Computed values

When TiIn₇ in Fm-3m is calculated with OFR2, the formation energy is 0.04 eV per atom. We ran r2SCAN on gamma-tellurium dioxide and found that its mean electron effective mass is 0.68 electron masses.